{"compound": "Nb5Sn3C", "space_group": "P6_3/mcm", "method": "SevenNet-0 (machine-learned potential)", "remark": "without LO-TO splitting", "maximum zone-center phonon frequency (no LO-TO splitting) [cm-1]": 446}
{"compound": "CuCNO", "space_group": "P63mc", "method": "DFT-PBEsol", "remark": "without LO-TO splitting", "maximum zone-center phonon frequency (no LO-TO splitting) [cm-1]": 2394}
{"compound": "CsLaO2", "space_group": "R-3m", "method": "DFT-PBEsol", "remark": "without LO-TO splitting", "maximum zone-center phonon frequency (no LO-TO splitting) [cm-1]": 409}
{"compound": "AgInZnSiTe4", "space_group": "I-4", "method": "DFT-PBEsol", "remark": "without LO-TO splitting", "maximum zone-center phonon frequency (no LO-TO splitting) [cm-1]": 222}
{"compound": "DyPdCu3Au", "space_group": "R3m", "method": "MACE-MPA-0 (machine-learned potential)", "remark": "without LO-TO splitting", "maximum zone-center phonon frequency (no LO-TO splitting) [cm-1]": 246}
{"compound": "Sc3Rh4Zn", "space_group": "R-3m", "method": "PET-OMat-S (machine-learned potential)", "remark": "without LO-TO splitting", "maximum zone-center phonon frequency (no LO-TO splitting) [cm-1]": 266}
{"compound": "AlB2-type TaB2", "system": "+3.6% uniaxial strain along [11-20]", "method": "optB88-vdW", "remark": "without LO-TO splitting", "maximum zone-center phonon frequency (no LO-TO splitting) [cm-1]": 783}
{"compound": "Ta2TiCo9", "space_group": "R3m", "method": "EAM (force field)", "remark": "without LO-TO splitting", "maximum zone-center phonon frequency (no LO-TO splitting) [cm-1]": 339}
{"compound": "ScNi2", "space_group": "Fd-3m", "system": "at 5 GPa", "method": "AM05", "remark": "without LO-TO splitting", "maximum zone-center phonon frequency (no LO-TO splitting) [cm-1]": 323}
{"compound": "ZnTiCl6", "space_group": "Fm-3m", "method": "DFT-PBEsol", "remark": "without LO-TO splitting", "maximum zone-center phonon frequency (no LO-TO splitting) [cm-1]": 372}
{"compound": "Ca4AgTiN2", "space_group": "Amm2", "method": "MACE-MPA-0 (machine-learned potential)", "remark": "without LO-TO splitting", "maximum zone-center phonon frequency (no LO-TO splitting) [cm-1]": 420}
{"compound": "MnAuAg", "space_group": "I4mm", "method": "DFT-PBEsol", "remark": "without LO-TO splitting", "maximum zone-center phonon frequency (no LO-TO splitting) [cm-1]": 193}